DFT results

HoWN₃ (space group C2/c, monoclinic), spin polarisation off by DFT-PBE → calculated density 8.37 g/cc
SbPO₄ (space group P2₁/m, monoclinic) by r2SCAN+U → total magnetic moment per atom 0.00 μB per atom